DFT results

1. Os(0001)–ML BiOI interface: r2SCAN+rVV10 with HSE06 band edges (remark: this method failed a lab check: a barrier's change between two contacts, against spectra) Schottky barrier to the conduction band -0.604 eV
2. tetragonal Ni₂CoSb in P4/mmm, no. 123: r²SCAN Curie temperature 307 K, mean-field transition temperature T_MF 335 K, Curie-Weiss temperature θ_CW 335 K
3. rhombohedral Pd₃AuSb₆Te₂ in R3̄, no. 148: r²SCAN electric field gradient V_zz at Pd -2.63 ×10²¹ V/m², electric field gradient V_zz at Au -2.38 ×10²¹ V/m², asymmetry parameter of the electric field gradient at Au 0.00
4. tetragonal Sr₂CaBN₃ in P4/mmm, no. 123: r2SCAN + spin-orbit coupling undoped conductivity σ divided by scattering time τ at 600 K 4.7e-05 ×10¹⁸ per Ω m s
5. tetragonal ScCoRh₂B in P4/mmm, no. 123: r2SCAN + spin-orbit coupling Rh orbital moment for magnetization along the c axis 0.002 μ_B, cobalt orbital moment m_orb for S ∥ a 0.025 μ_B, rhodium orbital moment m_orb for S ∥ a 0.002 μ_B
6. cubic thallium hexachloroplatinate in Fm3̄m, no. 225, holes: HSE06 + spin-orbit coupling absolute Seebeck coefficient S(T = 600 K) at doping level N = 1e+18 cm⁻³ 802 μV/K, absolute Seebeck coefficient S(T = 600 K) at doping level N = 1e+19 cm⁻³ 604 μV/K, absolute Seebeck coefficient S(T = 600 K) at doping level N = 1e+20 cm⁻³ 405 μV/K, absolute Seebeck coefficient S(T = 600 K) at doping level N = 1e+21 cm⁻³ 207 μV/K
7. tetragonal Ti₂CrIn in P4/mmm, no. 123: r2SCAN + spin-orbit coupling magnetic anisotropy constant K -0.056 MJ/m³, MCA energy -0.023 meV per magnetic atom
8. tetragonal LaIr₂Al₉ in I4₁/amd, no. 141, 193Ir Mössbauer effect: r²SCAN iridium quadrupole splitting Δ 1.97 mm/s, electric field gradient V_zz at Ir 11.8 ×10²¹ V/m², asymmetry parameter of the electric field gradient at Ir 0.72
9. rhombohedral nickel(III) sulfide in R3̄c, no. 167: r²SCAN (remark: The state that began with all its spins parallel has lost its moments, and lies 9.3 meV per spin above this order in r2SCAN, which is far less than parallel spins do in the model. So its spins don't follow the model, and none of these values can be relied on) AFM–PM transition temperature T_N 84 K, mean-field transition temperature T_MF 126 K, Curie-Weiss temperature θ_CW -72 K
10. tetragonal Hf₄IrSi in P4/mcc, no. 124: r²SCAN electric field gradient V_zz at Hf 12.0 ×10²¹ V/m², asymmetry parameter of the electric field gradient at Hf 0.69, size of the Hf NMR quadrupolar coupling C_Q 980 MHz, highest nuclear quadrupole resonance frequency of hafnium 199 MHz, electric field gradient V_zz at Ir -29.1 ×10²¹ V/m², asymmetry parameter of the electric field gradient at Ir 0.00
11. tetragonal FrEu₂Cr₂F₁₁ in I4/mmm, no. 139: r2SCAN+U Curie-Weiss temperature θ_CW -8.9 K
12. HfRhIrPt in Pmmm, 193Ir Mössbauer spectrum: r²SCAN iridium quadrupole splitting Δ -1.03 mm/s, electric field gradient V_zz at Ir -6.69 ×10²¹ V/m², asymmetry parameter of the electric field gradient at Ir 0.07
13. monoclinic Ba₂Sn₃O₈ in C2/m, no. 12, Snᵢ, in the growth regime where the defect forms most readily: r2SCAN with HSE06 band edges defect formation energy at mid-gap 0.19 eV
14. hexagonal Zr₂InN(0001) contact to cubic PbS(111): r2SCAN+rVV10 with HSE06 band edges (remark: this method failed a lab check: a barrier's change between two metals on one substrate) Schottky barrier to the conduction band -0.07 eV
15. orthorhombic Y₂IrAs in Amm2, no. 38: r²SCAN electric field gradient V_zz at Ir 24.3 ×10²¹ V/m², asymmetry parameter of the electric field gradient at Ir 0.21, size of the Ir NMR quadrupolar coupling C_Q 480 MHz, highest nuclear quadrupole resonance frequency of iridium 242 MHz
16. Ba5AuO in C2/c, 197Au Mössbauer spectrum: r²SCAN gold quadrupole splitting Δ 1.75 mm/s, electric field gradient V_zz at Au 14.7 ×10²¹ V/m², asymmetry parameter of the electric field gradient at Au 0.89
17. Co2NiGe2 in Pmma: r2SCAN + spin-orbit coupling magnetic anisotropy constant K 0.21 MJ/m³, MCA energy 0.081 meV per magnetic atom
18. scheelite lanthanum niobate, W_Nb: r2SCAN with HSE06 band edges number of unpaired electrons (q = -1) 2
19. orthorhombic V₂NiPd₃ in Pmm2, no. 25: r2SCAN + spin-orbit coupling magnetic anisotropy constant K 0.055 MJ/m³, MCA energy 0.014 meV per magnetic atom
20. monoclinic K₂HgCdF₆ in P2₁/c, no. 14: r²SCAN size of the Hg NMR quadrupolar coupling C_Q 24.5 MHz, highest nuclear quadrupole resonance frequency of mercury 13.0 MHz
21. triclinic PaSe₄Br₆ in P1̄, no. 2: r2SCAN+rVV10 m*_DOS (electrons) 10 m_e, conduction band effective density of states N_c at 300 K 8.5e+20 cm⁻³, energy offset of the next same-spin conduction band 0.00 eV, m_h* 17 m_e, m*_DOS,h 9.5 m_e, effective density of states in the valence band at 300 K 7.3e+20 cm⁻³
22. WFe2Pt in I-4m2: r²SCAN electric field gradient V_zz at W -0.08 ×10²¹ V/m², electric field gradient V_zz at Pt -7.70 ×10²¹ V/m², asymmetry parameter of the electric field gradient at Pt 0.00
23. orthorhombic Ca₂VO₄Cl in Pbcm, no. 57, F_O, crystallographic site 8e at (0.21, 0.57, 0.03), synthesis conditions most favoring the defect: r2SCAN with HSE06 band edges (remark: further charges may be stable) defect formation energy at mid-gap 0.46 eV
24. trigonal BaMg₂As₂(101̄1)/cubic PbSe(100) heterojunction: r2SCAN+rVV10 with HSE06 band edges (remark: this method missed its lab check) band offset CBM(film) − CBM(substrate) 1.18 eV